Simulation summary

PET-OMAD-S (machine-learned potential) predicts that the TiN (001) surface (6.4-Å-thick slab) has a surface formation energy of 1.35 J m-2.

PBEsol predicts that the (100) surface of Ti2SiGe in C2/m (8.7 Å film) has a surface formation energy of 1.26 J m-2.

PET-OMat-S (machine-learned potential) gives the (110) surface of Ta2RuCo in P4/mmm (4.3 Å film) a surface formation energy of 2.01 J m-2.

PBE gives the ordered AlAs₀.₄Sb₀.₆ (100) surface in I4̄m2 (4.2-Å-thick slab) (remark: doubtful: it includes the strain energy of another functional's geometry) a surface formation energy of 0.49 J m-2.

PBEsol predicts that the Al₅NiPt₂Ru₂ (110) surface in P4mm (6.5-Å-thick slab) (remark: doubtful: it includes the strain energy of another functional's geometry) has a surface formation energy of 1.96 J m-2.

AM05 predicts that the Si₃CGe₂ (112̄0) surface in P3m1 (7.3-Å-thick slab) (remark: doubtful: it includes the strain energy of another functional's geometry) has a surface formation energy of 0.68 J m-2.

PET-MAD-S 1.6 (machine-learned potential) predicts that the Pd₂LaGe₂ (100) surface in I4/mmm (4.4-Å-thick slab) has a surface formation energy of 1.17 J m-2.

PBEsol gives the ordered Hf₀.₅Zr₀.₅N (112̄0) surface in P6̄m2 (6.3-Å-thick slab) a surface formation energy of 2.79 J m-2.